First-principles data

DFT-r2SCAN predicts that LaAuGa2Al4 intermetallic (space group P4/mmm) has a formation energy per atom of -0.53 eV atom⁻¹.